r2SCAN+rVV10 predicts that PCl3 adsorbed at the bare (101) facet of anatase-phase TiO2 (coverage 0.86 × 10¹⁴ cm⁻², molecular state) (remark: not checked against measurements; at best metastable, as a reacted form is lower in r2SCAN+rVV10) has an E_ads (negative for stable adsorption) of -0.73 eV.

ωB97M-V//ωB97X-D3(BJ) gives gaseous TiH2 (name: titanium dihydride) (remark: a ground state's spin is unsure) a Ti 3d contribution to the orbital occupied by the extra electron at the optimized anion geometry of 97 % and a root-mean-square radius of the excess electron's orbital at the optimized anion geometry of 1.1 Å.